Calculated properties

compound; space group; case; method; bulk modulus K [GPa]
Fr4CdP2; R-3m; -; r²SCAN; 13
Nb11Ru; Immm; -; MACE-MPA-0 (machine-learned potential); 195
NiSnCl6; R-3; -; SevenNet-0 (machine-learned potential); 20
LiVOsSn; F-43m; in the LiNbOsSn lattice; PBEsol; 128
LiZn2AlSe4; I-4; on the lattice of LiCd2AlSe4; PBEsol; 30
B5AlP5As; P3m1; -; PET-OMAD-S (machine-learned potential); 134
HfNi4Zn; F-43m; -; PET-OMat-S (machine-learned potential); 167
HfVAg; P4/nmm; -; PET-OMAD-S (machine-learned potential); 133